First-principles data

[r2SCAN+D3(BJ)-ATM] Ba2Pd2LiAgZn2 (space group Pm): cell volume per atom = 24.3 Å³ per atom
[DFT-PBEsol] GdPPt, (11-20)-oriented film, approximately 10 Å thick, with La on the outermost Gd sites: electron work function = 3.52 eV
[DFT-r2SCAN] Al4GaPSb4 (space group Imm2, no. 44), (100) face, d_slab = 4.3 Å: surface energy = 0.53 J m⁻²
[DFT-PBEsol] Ge3Mo4V (space group I4/mcm, no. 140): compression modulus = 229 GPa
[HSE06+D3(BJ)] TaPdNiTe3 (space group P21/m), sheet, 1 layer: electronic DOS in a window of about ±0.2 eV centered on the Fermi energy = 0.191 states/eV per atom
[r2SCAN+D3(BJ)+SOC] GeSbV6 (space group Pm-3, no. 200): electronic DOS in a window of about ±0.4 eV centered on the Fermi energy = 1.056 states/eV per atom
[DFT-r2SCAN] Ti5Ru8Al3 (space group P2/m): length of lattice vector a = 6.786 Å, b = 3.048 Å, c = 10.91 Å
[DFT-PBEsol] La2BiO5 (space group C2), N substituting for O (site 2 of 5), 1 in 20 (remark: doubtful): calculated largest spacing between adjacent energy levels near the Fermi level = 0.926 eV